amorphous In-Ga-Zn oxide (In:Ga:Zn = 3:2:1), H atom (neighbours Zn at 1.77 Å (which has 5 O), In at 2.19 Å (4 O); nearest O at 2.54 and 2.70 Å) at an O vacancy holding one H (charge 0; as H on metal; the missing O was bonded to 1 In, 2 Ga and 1 Zn; nearest metals In at 1.8 Å, Ga at 2.0 Å, Zn at 2.2 Å, Ga at 2.5 Å and Ga at 3.5 Å) / LAK on r2SCAN geometries (remark: not checked against measurements; a learned potential made the glass; it may ionize in a larger cell; this form is never the stable one in HSE06) / Fermi contact term of the ¹H hyperfine interaction: 281 MHz / principal ¹H hyperfine coupling constant of least magnitude: 277 MHz / principal value of A(¹H) with the second-largest magnitude: 277 MHz / ¹H HFCC (largest-magnitude principal component): 288 MHz
CH₂F₂ on an otherwise clean Rh(111) surface, undissociated, 1.01 molecules/nm² / r2SCAN+rVV10 / closest-contact distance between adsorbate F and surface Rh atoms not bonded to each other: 2.82 Å / maximum change in C–F bond length upon adsorption: 0.006 Å / maximum change in C–H bond length upon adsorption: 0.004 Å
polar orthorhombic Hf₀.₅Zr₀.₅O₂ (space group 29) with cation-site Sc at 12.5% and compensating O vacancies on 3.12% of the O sublattice, stress-free boundary conditions, one quasirandom Hf₁₄Zr₁₄Sc₄O₆₂ simulation cell, whole-cell polarization switching that swaps polar and spacer layers / r2SCAN+rVV10 (remark: not checked against measurements) / energy barrier for polarization reversal: 38.5 meV per formula unit / reaction energy of polarization switching, E_final − E_initial, without dopant rearrangement: 28.2 meV per formula unit / ferroelectric polarization P_s along c, half of the total reversal 2P_s: 40.6 μC/cm²
aqueous cleavage of the Si-O bond of Si(OH)F2-OSiH3 (a cluster model of SiO2) by water (helped by acetic acid), 3 additional explicit H₂O, etchant at 1 mol L⁻¹, associative reaction path / ωB97M-V/SMD//B3LYP-D4 (remark: this method missed its lab check) / ΔG of the reactant complex vs. separated reactants (25 °C): 14.0 kJ/mol / activation free energy from the separated reactants to the first transition state (Si–O bond formation) at 25 °C: 30.4 kJ/mol / free energy of intermediate 1 (adduct) at 25 °C with respect to the separated reactants: 16.7 kJ/mol / TS2 free energy vs. free reactants (2 H transfers, 25 °C): 33.0 kJ/mol / G(INT2, adduct) − G(separated reactants) at 25 °C: 26.7 kJ/mol / Gibbs free energy of TS3 (H transfer) relative to the separated reactants at 25 °C: 39.6 kJ/mol
gas-phase reaction Ru(C2H4)(CO)4 → Ru(C2H4)(CO)3 + CO / PBE0-D3(BJ) / r(Ru-C), leaving ligand, reactant geometry: 1.934 Å / total bond order to the leaving ligand (Wiberg-Mayer analysis): 0.80 / relaxed force constant of the cleaved bond, before cleavage: 244 N/m / sum of Bader atomic charges over the leaving ligand in the reactant: -0.11 e / electronic dissociation energy to unrelaxed fragments: 209 kJ/mol
the gas-phase reaction CH3CH2NHCH3 → CH3NH2 + C2H4 / ωB97M-V//PBE0-D3(BJ) (remark: this method missed its lab check on main-group barriers) / activation enthalpy at 298 K (one step): 273.5 kJ/mol
a-In-Ga-O (cation ratio In:Ga = 3:1), O atom (bonded to 1 In and 2 Ga; 3.79 Å from the defect) at interstitial H (charge +1; as a hydroxyl; nearest metals In at 2.6 Å, In at 2.7 Å, In at 2.8 Å, Ga at 2.9 Å and In at 3.5 Å) / HSE06 on r2SCAN geometries (remark: such values missed their lab check; a learned potential made the glass) / ¹⁷O NMR quadrupolar coupling parameter C_Q: 6.45 MHz
reaction Co(EtCp)* → Co(cyclo[C(CHCH3)CHCHCHCH])* + H* on Si-terminated CoSi2(111) / harmonic transition-state theory on optB88-vdW//rev-vdW-DF2 (remark: the same calculation in rev-vdW-DF2 missed its lab check on barriers) / 200 °C forward rate constant, log10(k/s⁻¹): 3.3 / 300 °C forward rate constant, log10(k/s⁻¹): 5.0 / 400 °C forward rate constant, log10(k/s⁻¹): 6.3 / log10 of the reverse rate constant in s⁻¹ at 300 °C, per site at unit coverages: 6.3
GaAs in F-43m, C on As's site at the Ga core of the perfect 60° dislocation, Burgers vector 1/2⟨110⟩, line along ⟨110⟩, glide plane (111), core structure: glide set, with a 5/7 ring and a single period, one defect per 16.0 Å of line / r2SCAN (remark: this method missed its lab check in Si; includes the potential of a charged line, which depends on the cell) / E_b to the dislocation (E_b > 0 attractive), E_F − E_VBM = 0.16 eV: 0.69 eV / E_b to the dislocation (E_b > 0 attractive), E_F − E_VBM = 0.72 eV: 0.69 eV
gaseous SbBr2(NH2), name: amidodibromoantimony / ωB97X-D3(BJ) / shortest distance from the central antimony atom to a ligand bromine atom: 2.474 Å / longest center-to-ligand Sb–Br distance: 2.503 Å / interatomic distance d(Sb-N): 1.993 Å / angle between two Sb–Br bonds: 97 ° / min ∠Br-Sb-N: 93 ° / maximum bond angle θ(Br-Sb-N): 101 °
H at an interstitial site in amorphous In-Zn oxide (In:Zn = 1:5 at. ratio), averaged over 3 sites surrounded by 3 Zn / HSE06 (remark: a learned potential made the glass; not checked against measurements; a larger cell would probably lower r2SCAN's barrier at most sites) / lowest activation energy for one-step transfer of H from metal to oxygen forming OH, charge -1: 1.14 eV
CH₃CH(CH₃)N* dissociation to CH₃C(CH₃)N* + H* on the NiAl(110) surface exposing both Al and Ni / harmonic transition-state theory on optB88-vdW//rev-vdW-DF2 (remark: the same calculation in rev-vdW-DF2 missed its lab check on barriers) / 200 °C forward rate constant, log10(k/s⁻¹): 4.5 / 300 °C forward rate constant, log10(k/s⁻¹): 6.0 / 400 °C forward rate constant, log10(k/s⁻¹): 7.0 / log10 of the reverse rate constant in s⁻¹ at 300 °C, per site at unit coverages: 7.7